{"formula": "CdZnSe2", "sg": "Cm", "case": "electrons", "xc": "r2SCAN with spin–orbit coupling", "Seebeck coefficient at 900 K (doping 1e+18 per cm³) [μV/K]": -365, "Seebeck coefficient at 900 K (doping 1e+19 per cm³) [μV/K]": -182, "Seebeck coefficient at 900 K (doping 1e+20 per cm³) [μV/K]": -63}